{"compound": "Pt3In", "space_group": "P63/mmc", "method": "DFT-HSE06", "average DOS within approximately ±0.2 eV of the Fermi level [states/eV per atom]": 0.658}
{"compound": "Nb3MoRu2", "system": "(010)-cut slab, approximately 13 Å thick, {110} in cubic notation", "method": "BLYP", "E_vac − E_F [eV]": 3.7}
{"compound": "Mg6Pt5Au", "space_group": "P2/m", "system": "Ca substituting for Mg (next to 2 Au, 4 Mg and 6 Pt), 1 in 12", "method": "DFT-r2SCAN", "average DOS within approximately ±0.4 eV of the Fermi level [states/eV per atom]": 0.245}
{"compound": "Sn4PtS2Se8", "space_group": "P3m1", "system": "neutral Se vacancy (site 7 of 8), 45-atom cell", "method": "SCAN0", "calculated largest gap near E_F [eV]": 1.581, "calculated occupied-unoccupied gap [eV]": 1.581, "total spin moment per cell [μ_B]": 0.000, "maximum local spin moment [μ_B]": 0.000}
{"compound": "Hf2Ta2NbC5", "space_group": "I4/mmm", "method": "DFT-r2SCAN", "V/N [Å3/atom]": 12}
{"compound": "ZrPtGe", "space_group": "Pnma", "system": "(001)-oriented surface, 3.8 Å thick film", "method": "r2SCAN+SOC", "calculated bandgap energy [eV]": 0.0}
{"compound": "Y4CS3", "space_group": "I4/mmm", "system": "Se substituting for S (SeS) (site 1 of 2), site fraction 1/12", "method": "DFT-r2SCAN", "substitutional energy [eV]": 0.7}
{"compound": "Ta3W2Mo3", "space_group": "Immm", "system": "(010)-oriented surface, 6.7 Å thick film", "method": "DFT (LDA)", "remark": "doubtful: it includes the strain energy of another functional's geometry", "γ_surf [J/m²]": 3.6}
{"compound": "YbBi2O4I", "space_group": "P4/mmm", "system": "neutral Yb vacancy (VYb), periodic cell with 32 atoms", "method": "DFT-HSE06", "average DOS within approximately ±0.4 eV of the Fermi level [states/eV per atom]": 0.450}
{"compound": "Rb2TlInI4", "space_group": "P2/m", "system": "Te substituting for I (TeI) (next to 2 In, 3 Rb and 1 Tl), site fraction 1/16", "method": "DFT-HSE06", "substitutional energy [eV]": 1.9}
{"compound": "YSc6InN8", "space_group": "R3m", "system": "neutral N vacancy (VN) (site 6 of 8), 48 atoms per supercell, pure elements as reference", "method": "MACE-MPA-0 (machine-learned potential)", "defect formation energy [eV]": 1.7}
{"compound": "Mg2ScZn", "space_group": "P4mm", "system": "(110)-oriented surface, 8.9 Å thick film", "method": "vdW-DF", "remark": "doubtful: it includes the strain energy of another functional's geometry", "γ_surf [J/m²]": 1.0}
{"compound": "stishovite (silica)", "system": "As substituting for Si (AsSi), site fraction 1/8", "method": "DFT-r2SCAN", "remark": "doubtful", "total spin moment per cell [μ_B]": 0.500, "maximum local spin moment [μ_B]": 0.140}
{"compound": "tungsten trioxide (WO3)", "space_group": "P4/nmm", "system": "Hf substituting for W (HfW), 25% Hf-doped", "method": "WC", "remark": "doubtful: the run may have ended in a false, metastable or unconverged electronic or spin state", "total spin moment per cell [μ_B]": 0.001, "maximum local spin moment [μ_B]": 0.000}
{"compound": "lead hexafluorozirconate (PbZrF6)", "space_group": "Cmme", "system": "(110)-oriented surface, 9.3 Å thick film", "method": "vdW-DF-C09", "conduction band minimum below the vacuum level [eV]": 3.3}
{"compound": "CaFeO2Cl", "space_group": "C2/m", "method": "r2SCAN+rVV10", "remark": "not the ground state", "maximum local spin moment [μ_B]": 3.925}